Computed values

rev-vdW-DF2 predicts that the reaction CH3OH* → CH3* + OH* on Rh(211) precovered with 1.7 hfac per nm² (1.78 nm² cell, hfac: hexafluoroacetylacetonate) (remark: this method missed its lab check on clean surfaces' barriers; the layer has a lower arrangement that the search missed; the search may have missed a lower arrangement of the layer; any barrier to entering the layer is left out) has an energy of the transition state relative to the gas-phase reactant of 0.26 eV.
rev-vdW-DF2 gives the splitting of surface-bound CH<sub>3</sub>CH<sub>2</sub>I into surface-bound CH<sub>3</sub>CHI and H on the molybdenum (110) surface already carrying 2.3 cyclopentadienyl ligands per square nanometer (lateral cell area: 1.75 nm²) (remark: this method missed its lab check on clean surfaces' barriers; any barrier to entering the layer is left out; only an estimate, as no saddle converged; a reactant or product has no intact minimum; further bonds break past the saddle) an energy of the transition state relative to the gas-phase reactant of -1.00 eV.
optB88-vdW//rev-vdW-DF2 predicts that CH<sub>3</sub>CH(CH<sub>3</sub>)OH(ads) → CH<sub>3</sub>CH(CH<sub>3</sub>)O(ads) + H(ads) on Me-amd-precovered (2.5 nm⁻²) Ir(111) (1.61 nm² cell, Me-amd: N,N'-dimethylacetamidinate) (remark: the same calculation in rev-vdW-DF2 missed its lab check on clean surfaces' barriers; any barrier to entering the layer is left out) has an energy of the transition state relative to the gas-phase reactant of -0.19 eV.
RPBE//rev-vdW-DF2 predicts that the reaction Si2H6* → SiH3SiH2* + H* on Si-terminated CoSi2(111) precovered with 9.9 Cl per nm² (1.12 nm² cell) (remark: the layer has a lower arrangement that the search missed; the surface itself rearranges; the layer rearranges into a higher form than its reference, and a lower one may exist; may include a further rebuilding of the surface; a lower path may have been missed) has an energy of the transition state relative to the gas-phase reactant of 2.87 eV.
optB88-vdW//rev-vdW-DF2 gives the reaction Ru(EtCp)2* → Ru(cyclo[C(CH2CH3)CCHCHCH])(EtCp)* + H* on Ru(10-15) precovered with 5.9 O per nm² (lateral cell area: 1.69 nm²) (remark: the same calculation in rev-vdW-DF2 missed its lab check on clean surfaces' barriers; the layer rearranges into a higher form than its reference, and a lower one may exist; the search may have missed a lower arrangement of the layer) an energy of the transition state relative to the gas-phase reactant of -1.51 eV.
optB88-vdW//rev-vdW-DF2 predicts that the reaction Ti(CH3)Cl3* → Ti(CH3)Cl2* + Cl* on Al-terminated γ-TiAl(110) precovered with 8.8 Cl per nm² (lateral cell area: 1.37 nm²) (remark: the same calculation in rev-vdW-DF2 missed its lab check on clean surfaces' barriers; the surface itself rearranges; counts from the reactant's rearranged layer; the top may be too high, as its layer is in a higher form than the reactant's; the search may have missed a lower arrangement of the layer; may include a further rebuilding of the surface; the layer is metastable; only an estimate, as no saddle converged) has an energy of the transition state relative to the gas-phase reactant of 2.42 eV.
rev-vdW-DF2 predicts that the reaction NiCl2* → NiCl* + Cl* on Ni-terminated δ-Ni2Si(100) (axes b < a < c) precovered with 5.7 Cl per nm² (lateral cell area: 1.05 nm²) (remark: this method missed its lab check on clean surfaces' barriers; the saddle has no imaginary mode on a rigid slab) has an energy of the transition state relative to the gas-phase reactant of -2.58 eV and an energy of the transition state less that on the clean surface, both relative to the gas of 1.09 eV.
RPBE//rev-vdW-DF2 gives the reaction Hacac* → acac* + H* on Al/Cu-terminated θ-CuAl2(101) (Hacac: acetylacetone (enol), acac: acetylacetonate) an energy of the transition state relative to the gas-phase reactant of 0.28 eV.
rev-vdW-DF2 predicts that the reaction Ti(N(CH3)2)2Cl2* → Ti(N(CH3)2)2Cl* + Cl* on Al-terminated Al3Ti(110) precovered with 17.1 H per nm² (1.4 nm² cell) (remark: this method missed its lab check on clean surfaces' barriers; the barrier may be far too high, as the path may not begin at the reactant's lowest pose; the layer rearranges into a higher form than its reference, and a lower one may exist; the search may have missed a lower arrangement of the layer; any barrier to entering the layer is left out) has an energy of the transition state relative to the gas-phase reactant of -0.77 eV.
optB88-vdW//rev-vdW-DF2 predicts that the reaction Al(CH3)3* → Al(CH3)2* + CH3* on Al/Sc-terminated Al3Sc(111) precovered with 2.5 (MeCp) per nm² (lateral cell area: 2.03 nm²) (remark: the same calculation in rev-vdW-DF2 missed its lab check on clean surfaces' barriers; the surface itself rearranges; the layer rearranges into a higher form than its reference, and a lower one may exist; may include a further rebuilding of the surface; any barrier to entering the layer is left out) has an energy of the transition state relative to the gas-phase reactant of -0.24 eV.
r2SCAN+rVV10//rev-vdW-DF2 gives the reaction Ni(iPr-amd)2* → Ni(iPr-amd)* + iPr-amd* on Al/Ni-terminated NiAl(110) precovered with 3.0 C2H5 per nm² (1.64 nm² cell, iPr-amd: N,N'-diisopropylacetamidinate) (remark: the same calculation in rev-vdW-DF2 missed its lab check on clean surfaces' barriers; the surface itself rearranges; any barrier to entering the layer is left out; DFT didn't follow the whole path) an energy of the transition state relative to the gas-phase reactant of -0.66 eV.
RPBE//rev-vdW-DF2 predicts that the decomposition of WF<sub>6</sub>* to WF<sub>5</sub>* + F* over silicon-terminated tetragonal WSi<sub>2</sub>(112) with preadsorbed chlorine (6.4 atoms/nm²) (lateral cell area: 1.24 nm²) (remark: the layer has a lower arrangement that the search missed; the surface itself rearranges; may include a further rebuilding of the surface) has an energy of the transition state relative to the gas-phase reactant of 0.87 eV.